DFT results

According to PET-OMat-S (machine-learned potential), orthorhombic Al₄Ag₂Cu₃ in Imm2, no. 44 has a bulk modulus B0 of 103 GPa. At the r²SCAN level, the (001) surface of Pd5Al2 in C2/c (10.7 Å film) shows a near-Fermi-level density of states (DOS, window half-width ≈ 0.2 eV) of 0.406 states/eV per atom. According to HSE12s, Pb at the Ga position in cubic Ga₃Mg in Pm3̄m, no. 221 (substituted fraction x = 1/24) (remark: doubtful: the cells may differ in a second way, such as a distortion that only some of them made, so their differences needn't come from the stated change) has a near-Fermi-level density of states (DOS, window half-width ≈ 0.4 eV) of 0.339 states/eV per atom. According to GGA-PBEsol, monoclinic ordered In₀.₅Al₀.₅P₀.₂₅Sb₀.₇₅ in Cm, no. 8 has a lowest ω_opt(Γ) (< 0 if imaginary) of 39.42 cm⁻¹.